- RhSb3S8 (R-3m), at 300 K: r2SCAN+rVV10 third-order force as a percentage of the second-order force for classical thermal displacements 17, percentage of the inverse lifetime of heat-carrying phonons due to four-phonon collisions 4, off-diagonal contribution to lattice thermal conductivity in percent 4
- AsPO4 (Pnma): r2SCAN and r2SCAN+rVV10 low-frequency dielectric constant 8
- MoTiBa3O8 (R3m): DFT-r2SCAN powder d_eff 1.82 pm/V, max. d_SHG (all polarizations parallel) 2.10 pm/V, Miller's delta 0.098 pm/V
- Ba3Sc2O6 (I4/mmm): DFT-r2SCAN Fröhlich α (electrons) 3.96, Eb (electron polaron) 231 meV, hole Fröhlich coupling constant 4.29, h⁺ polaron binding energy 254 meV, average ħω_LO 57 meV
- TaInO4 (C2/m), evaluated at temperature T = 300 K: DFT-r2SCAN single-grain lattice thermal conductivity κl (a axis, 100 nm grain) 3.2 W/m-K, phonon thermal conductivity in the b direction inside one 100 nm grain 7.1 W/m-K, lattice thermal conductivity κL of an individual 100 nm crystallite along the c axis 2.9 W/m-K
- BaLaAlS4 (P21/m): r2SCAN and r2SCAN+rVV10 (remark: has imaginary modes) electronic dielectric constant 5.08, optical refractive index 2.25, optical anisotropy Δn 0.076, below-gap reflectance 0.148, clamped-ion polarisability 24.7 Å³ per formula unit, highest polar LO phonon frequency 513 cm⁻¹
- Ir3Zr5 (P63/mcm): DFT-r2SCAN vibrational free energy F_vib at T = 50 K 23 meV atom⁻¹, vibrational free energy F_vib at T = 100 K 18 meV atom⁻¹, vibrational free energy F_vib at T = 200 K -6 meV atom⁻¹, vibrational free energy F_vib at T = 298 K -41 meV atom⁻¹, vibrational free energy F_vib at T = 600 K -193 meV atom⁻¹, vibrational free energy F_vib at T = 1000 K -454 meV atom⁻¹
- Cr2Zr (Cmcm): DFT-r2SCAN averaged Zr self-IFC 108 N/m, averaged Cr self-IFC 119 N/m